DFT-r2SCAN predicts that bulk SiGe (F-43m) in which 3.12% of the silicon sites are occupied by lead (impurity density 7.3×10²⁰ cm⁻³) (ordered alloy, periodic array of neutral dopants, at the undoped r2SCAN lattice, site symmetry -43m) (remark: not checked against measurements) has an interatomic distance from Pb averaged over its first nearest neighbors (1NN) of 2.614 Å, a shift of Pb away from its nominal lattice site of 0.00 Å and an average nearest-neighbor distance of the replaced atom in the undoped crystal of 2.402 Å. DFT-r2SCAN gives tetragonal SnO2 (P42/mnm) with 4.17% of the Sn atoms replaced by Pb (1.1×10²¹ cm⁻³) (periodic array of neutral dopants, at the undoped r2SCAN lattice, site symmetry mmm) (remark: not checked against measurements) an interatomic distance from Pb averaged over its first nearest neighbors (1NN) of 2.138 Å, a distance from Pb to its closest neighboring atom of 2.123 Å, a max. Pb NN distance of 2.146 Å, a shift of Pb away from its nominal lattice site of 0.00 Å and an average nearest-neighbor distance of the replaced atom in the undoped crystal of 2.064 Å.